Crystal; Space group; System; Method; Remark; Result
a-In-Zn-O (cation ratio In:Zn = 1:2); -; "O atom (bonded to 1 In and 3 Zn; 2.90 Å from the defect) (the higher in shift of 2 such) at an O vacancy holding two H (charge +2; as one H on metal and a hydroxyl; the missing O was bonded to 1 In and 3 Zn; nearest metals Zn at 1.9 Å, Zn at 2.0 Å, In at 2.2 Å, Zn at 2.2 Å and Zn at 2.8 Å)"; r²SCAN; "not checked against measurements; a learned potential made the glass; without the cell's charged background, about 0.2 eV higher per unit of positive charge; with the core hole its sign may differ"; "O 1s binding energy shift in the initial-state approximation, relative to the O mean in the pristine film 0.52 eV; ΔEB(O 1s, initial state) with respect to the same site in the defect-free cell -0.19 eV"
MoSi2; No. 139; Zr diffusing by the vacancy mechanism, substitutional on the Mo site, paired with V_Mo; optB86b-vdW on r2SCAN geometries; "not checked against measurements; an upper bound; activation energies built on it missed their lab check"; "migration energy in the (001) plane 5.72 eV; E_saddle,max (solute hops) − E_min (solute–vacancy pair) 3.70 eV"
Cu2O; No. 224; interstitial Ca diffusion, path: the lowest for long-range travel, charge +2; PBEsol; "a rival form or path lies close; not checked against measurements"; "lowest principal component of the activation elastic dipole tensor, transition state minus the orientation average of the ground state (positive if the crystal expands) -11.2 eV; middle eigenvalue of ΔP = P_saddle − ⟨P_ground state⟩, with ⟨ ⟩ the average over orientations (positive for lattice expansion) -10.4 eV; highest principal value of the activation elastic dipole tensor (saddle point minus orientation-averaged ground state, positive for expansion) -3.5 eV"
wurtzite ZnO; P63mc; Cu on Zn's site next to S on O's site, charge +2, spin 1/2, about C1 symmetry, nucleus: O with 1 S at 1.65 Å and 2 Zn at 2.06 to 2.07 Å, 2.7 Å from the atom with the most spin; DD-PBE0 on HSE06 geometries; -; "¹⁷O Fermi contact term 0.66 MHz; anisotropic ¹⁷O hyperfine coupling constant b (A∥ = a + 2b) -4.26 MHz; ¹⁷O nuclear quadrupole coupling e²Qq/h -12.0 MHz; net unpaired spin inside the atomic Voronoi polyhedron 0.017 electrons"
amorphous indium gallium zinc oxide with an atomic ratio of In:Ga:Zn = 1:4:1; -; "O atom (bonded to 3 Ga; 3.08 Å from the defect) at interstitial H (charge -1; as H on metal; nearest metals Zn at 1.6 Å, Ga at 1.8 Å, Ga at 2.4 Å, Ga at 2.8 Å and Ga at 2.9 Å)"; LAK on r2SCAN geometries; "such values missed their lab check; a learned potential made the glass; usually not the lowest form at this charge; includes a lasting rearrangement of the glass"; ¹⁷O quadrupole coupling C_Q (eQV_zz/h) 6.16 MHz
Si dangling bond backed by Si_2O, with added SH, in the interface region of HfSiO4 on a Si(001) substrate; -; depth 0.6 Å in the Si, lower (001) face against HfSiO4, interface 2; HISS; "one site in one model; the site was built around H, so may be tight; a lower structure may be missing; not checked against measurements"; "passivation reaction energy (negative if exothermic) exchanging atoms with orthorhombic S8 and H2 molecules (Fermi level at mid-gap of Si) -1.50 eV; passivation reaction energy ΔEr (products minus reactants, H2S source, 1/2 H2 by-product, EF at mid-gap of Si) -1.00 eV"
diamond-cubic Ge; No. 227; Al-P pair (Al_Ge–P_Ge), at the measured lattice, charge 0, C3v symmetry, local vibrational mode: the 2nd highest of 3, 2-fold degenerate; PBEsol; -; harmonic vibrational frequency (64-site supercell, single k-point) 364 cm-1
Al substituting for Cu at the Σ5 (310)[001] symmetric tilt grain boundary in fcc Cu; -; one Al atom per 0.20 nm² of boundary, pulled along its normal at 0 K with the lateral lattice held, 40-site bicrystal 3.6 Å across at its narrowest with boundaries 12 Å apart; r²SCAN; -; "mean in-plane stress at the peak normal stress, tension positive 13.0 GPa; τb at peak σn 0.0 GPa"
Al at the Σ3 (112)[1-10] symmetric tilt grain boundary of bcc W; -; areal solute density 1/0.74 nm⁻²; RPBE; only its sign in r2SCAN was checked against measurements; ΔW_sep per solute atom (Rice-Wang), solute at the most stable site of either fracture surface, negative for embrittlement -1.11 eV
slab of Al0.25Ga0.75N with Si3N4-covered polar faces; -; "N atom (bonded to 2 H at 1.01 to 1.04 Å and 2 Si at 1.77 to 1.93 Å; 4.1 Å from the defect's centre; 1.4 Å into the amorphous Si3N4 from the interface at the N face (000-1) of Al0.25Ga0.75N) at an N vacancy (charge +3; 3.7 Å into the amorphous Si3N4 from the interface at the N face (000-1) of Al0.25Ga0.75N) in a stack"; PBEsol ΔSCF on HSE06 geometries; "atoms' shifts narrowly missed their lab check; one small model of the interface; includes a wider rearrangement of the stack; atoms move off their sites; a bond of the stack has broken"; "change in the same atom's N 1s binding energy on introducing the defect 2.71 eV; contribution of initial-state effects to the nitrogen 1s XPS shift compared with the same atom without the defect 2.18 eV; final-state term of ΔEB(N 1s) relative to the same atom in the defect-free model 0.53 eV"
shorted FeCAP made of (001)-oriented Pca21 Hf0.5Zr0.5O2 and W(110) electrodes; -; 8 cation planes thick, ordered alloy, bcc W strained to fit the film, abrupt single-domain model, polarization counted from cubic fluorite, with Sr in place of all the outermost cations and 1 O removed for each outermost cation at its top interface, polarized toward the top interface; LDA on r2SCAN+rVV10 geometries; "the same calculation in HSE06 missed its lab check; the film became distorted at an interface"; "electron barrier height for polarization directed away from the interface 1.55 eV; n-type Schottky barrier with polarisation pointing towards the interface 2.17 eV; hole Schottky barrier height with polarization pointing away from the interface 2.48 eV; hole barrier height for polarization directed toward the interface 1.86 eV"
PtSSe (S-Pt-Se from the bottom) on HfS2 bilayer midway between AbC AcB and AbC BaC stacking; -; stacking sequence read from the bottom up, capital letters denote anions, lattice-matched by strain; rev-vdW-DF2; "not checked against measurements; sensitive to the choice of valence shells"; "energy measured from that of the AbC AcB stacking sequence 19.52 meV per unit cell; van der Waals gap (distance between facing atomic planes) 3.040 Å"
wurtzite GaN; -; Mg-Si pair (Mg_Ga–Si_Ga), charge 0, C1 symmetry, local vibrational mode: the 7th highest of 9, in a phonon gap; r²SCAN; its lab check passed, but had no case like this; "change in harmonic wavenumber when the defect's silicon-28 atom is replaced by silicon-30 -4.4 cm-1; isotope shift of the harmonic wavenumber (²⁶Mg in place of ²⁴Mg at a nearby Mg) -3.1 cm-1"
RuO4 adsorbed on Si(100)-(2×1) with one NH2 and one H per dimer, all NH2 on the same side of the row; -; coverage 0.85 × 10¹⁴ cm⁻², molecular state; RPBE-D3//r2SCAN+rVV10; "not checked against measurements; the gap nearly closes, so it's sensitive to the cell and method; at best metastable, as a reacted form is lower in r2SCAN+rVV10; a bond of the surface opens"; adsorbate binding energy Eb (more negative = stronger binding) -2.27 eV
polar orthorhombic (Pca21) HfO2 with N on 3.12% of the anion sites and compensating vacancies on 1.56% of the O sites; -; (111) film at -2% biaxial strain, Hf32O61N2 cell, uniform polarization reversal with the polar and spacer layers swapping roles; r²SCAN; not checked against measurements; "ferroelectric switching energy barrier 71.8 meV per formula unit; total energy change on polarization reversal with the dopant configuration frozen 39.5 meV per formula unit; Ps = ΔP/2 along the c axis 53.4 μC cm⁻²"
hafnon (HfO4Si); -; Y-vacancy pair (Y_Hf–V_O), charge 0, spin 1/2, about Cs symmetry, nucleus: O with 1 Si at 1.62 Å and 2 Hf at 2.13 to 2.29 Å, 1.62 Å from the atom with the most spin, mean of 2 alike; r2SCAN on HSE06 geometries; this charge is never the stable one; "¹⁷O nuclear quadrupole coupling e²Qq/h -2.89 MHz; net unpaired spin inside the atomic Voronoi polyhedron 0.057 electrons"
Cu(CH3CH(CH3)NC(CH2)NCH(CH3)CH3) adsorbed on Al/Cu-terminated η2-CuAl(001) (axes b < c < a); -; -; optB88-vdW//rev-vdW-DF2; the same calculation in rev-vdW-DF2 missed its lab check; formation energy relative to Cu(s), CH4(g), NH3(g) and H2(g) 5.32 eV
PbSe; No. 225; decohesion between adjacent (111) planes, stepped cleavage surface, 4.37 Å × 7.57 Å surface cell; HSE06 on r2SCAN geometries; "not checked against measurements; may depend on the slab's thickness"; relaxed work of separation W_sep for the lowest-energy structure found with r2SCAN (both surfaces combined) 0.659 J/m²
CHOH* on Rh(111) with C5H5 preadsorbed at 1.9 nm⁻²; -; cell cross-section 1.57 nm^2; rev-vdW-DF2; this method missed its lab check on clean surfaces; formation energy E_f with respect to gaseous CH4, H2O and H2 1.24 eV
hydroxylated bixbyite In2O3(111), with 3.4 bridging OH per nm²; -; Cl atom (bonded to 2 In of the surface) of reacted SiMe3Cl (split into C3H9Si (on O) and Cl (on In)), coverage 0.56 per nm²; r2SCAN ΔSCF on r2SCAN+rVV10 geometries; "its lab check passed, but had no case like this; other products may be lower"; Cl 2p3/2 binding energy (referenced to the vacuum level of the adsorbate-free surface, calibrated to one measured line) 202.36 eV
amorphous In-Ga-Zn oxide (In:Ga:Zn = 1:2:1); -; O atom (neighbours Ga at 1.84 Å (which has 4 O), Zn at 1.93 Å (4 O), Zn at 1.96 Å (4 O)), defect-free, quenched sample 8, 1 eV broadening, energy scale calibrated to ZnO's measured peak; r2SCAN with a full core hole; "such values missed their lab check; a learned potential made the glass"; "rising-edge energy at 0.25 Mb in the O K-edge absorption spectrum 532.23 eV; O K-edge XAS centroid (528–548 eV) 538.64 eV; O K-edge NEXAFS peak position (1st of 3) 534.1 eV; hν at the 2nd of 3 O K-edge absorption maxima 537.4 eV; position of the 3rd of 3 oxygen K-edge X-ray absorption peaks 547.2 eV"
a-In-Ga-O (cation ratio In:Ga = 1:1); -; "O atom (neighbours Ga at 2.01 Å (which has 5 O), In at 2.16 Å (5 O), In at 2.24 Å (4 O), In at 2.34 Å (6 O); 2.62 Å from the defect) at an O vacancy (charge +2; the missing O was bonded to 2 In and 1 Ga; nearest metals In at 2.3 Å, In at 2.4 Å, Ga at 3.3 Å, In at 3.4 Å and In at 3.6 Å)"; r²SCAN; "not checked against measurements; a learned potential made the glass; without the cell's charged background, about 0.2 eV higher per unit of positive charge; with the core hole its sign may differ"; "O 1s binding energy shift in the initial-state approximation, relative to the O mean in the pristine film 1.22 eV; ΔEB(O 1s, initial state) with respect to the same site in the defect-free cell 0.66 eV"
gaseous CrO2Cl(NH2); -; name: amidochlorodioxochromium; binary-encounter-Bethe (BEB) theory on G0W0 levels//ωB97X-D3(BJ); not checked against measurements; "total ionisation cross section σ_ion for 12 eV electrons 0.148 Å²; total ionisation cross section σ_ion for 15 eV electrons 1.29 Å²; total ionisation cross section σ_ion for 20 eV electrons 3.90 Å²; total ionisation cross section σ_ion for 30 eV electrons 7.63 Å²; total ionisation cross section σ_ion for 50 eV electrons 11.1 Å²; total ionisation cross section σ_ion for 70 eV electrons 12.1 Å²"
4H-CSi; -; Mg-Mg pair (Mg_Si–Mg_Si), 4H polytype, charge 0, spin 2, on the hexagonal site of Si and the quasi-cubic site of Si, about C1 symmetry, nucleus: Si with 4 C at 1.82 to 1.89 Å, 1.82 Å from the atom with the most spin; HSE06; "a state with opposed spins is lower; the ground state is unsure; the isotropic part lacks core polarization"; "isotropic hyperfine constant a(²⁹Si) 9.31 MHz; axial component b of the ²⁹Si hyperfine tensor (A∥ = a + 2b) -0.52 MHz"
wurtzite AlN; P63mc; Ga on Al's site next to Y on Al's site, charge +1, spin 1/2, about C1 symmetry, nucleus: N with 3 Al at 1.88 to 1.90 Å and 1 Ga at 1.90 Å, 2.85 Å from the atom with the most spin; r2SCAN on HSE06 geometries; -; "¹⁴N NQCC 1.48 MHz; net unpaired spin inside the atomic Voronoi polyhedron 0.079 electrons"
rutile GeO2; P42/mnm; Zn on Ge's site, charge -1, spin 1/2, about D2h symmetry, nucleus: Ge with 6 O at 1.87 to 1.91 Å, 5.32 Å from the atom with the most spin, mean of 4 alike; DD-PBE0 on HSE06 geometries; -; "nuclear quadrupole coupling constant CQ of ⁷³Ge 17.8 MHz; net unpaired spin inside the atomic Voronoi polyhedron 0.000 electrons"
gaseous MoCpCl(CO); -; name: carbonylchloro(cyclopentadienyl)molybdenum; G0W0@ωB97X-D3(BJ)//ωB97X-D3(BJ); not checked against measurements; "vertical ionization energy from occupied level 13 (counted from the HOMO, degenerate levels as one) 15.1 eV; vertical ionization energy from occupied level 14 (counted from the HOMO, degenerate levels as one) 15.3 eV; vertical ionization energy from occupied level 15 (counted from the HOMO, degenerate levels as one) 18.4 eV; vertical ionization energy from occupied level 16 (counted from the HOMO, degenerate levels as one) 18.4 eV; vertical ionization energy from occupied level 17 (counted from the HOMO, degenerate levels as one) 18.8 eV; vertical ionization energy from occupied level 18 (counted from the HOMO, degenerate levels as one) 23.4 eV"
gaseous SeCl(NMe2); -; name: chloro(dimethylamido)selenium; binary-encounter-Bethe (BEB) theory on G0W0 levels//ωB97X-D3(BJ); not checked against measurements; "total ionisation cross section σ_ion for 70 eV electrons 16.2 Å²; total ionisation cross section σ_ion for 100 eV electrons 15.5 Å²; total ionisation cross section σ_ion for 200 eV electrons 12.0 Å²; total ionisation cross section σ_ion for 500 eV electrons 6.87 Å²; total ionisation cross section σ_ion for 1000 eV electrons 4.12 Å²"
[TiF(OH)3(H2O)2]⁻(aq); -; distorted octahedral geometry, doublet spin state; ωB97M-V/SMD//B3LYP-D4 with no outer waters; -; "WBI of the Ti-F bond 0.54; smallest Ti–O(hydroxide) Wiberg bond index (WBI) 0.63; max Wiberg BO for Ti–hydroxo bonds 0.64; Wiberg bond index (WBI) of the Ti–water bond 0.18"
surface step ZrCl4* + AlCl3* → AlCl4* + ZrCl3* at the Al-terminated (110) facet of D0_23-type ZrAl3; -; -; harmonic transition-state theory on rev-vdW-DF2; "this method missed its lab check on barriers; a much lower path may exist; further bonds break past the saddle"; "200 °C forward rate constant per site at unit coverages, log10(k/s⁻¹) -7.2; 300 °C forward rate constant per site at unit coverages, log10(k/s⁻¹) -3.8; 400 °C forward rate constant per site at unit coverages, log10(k/s⁻¹) -1.4; log10 of the backward rate constant in site⁻¹ s⁻¹ at 300 °C and unit coverages 3.6"
TaN; P-6m2; Ar trapped at a vacancy of N, Ar next to 6 Ta and 8 N; r²SCAN; -; "minimum Ar-Ta distance 2.36 Å; minimum Ar-N distance 2.91 Å; Ar offset from the closest perfect-lattice N position (a vacancy) 0.00 Å"
monoclinic HfO2; P21/c; Ca on Hf's site next to a vacancy of O, in its lowest form at each charge; DD-r2SCAN; "its two charges lie on unlike sites or axes; not checked against measurements"; "(-/2-) thermodynamic transition level above the valence band edge 5.48 eV; pressure coefficient of ε(-1/-2) − EV 5 meV/GPa; d[EC − ε(-1/-2)]/dP 3 meV/GPa"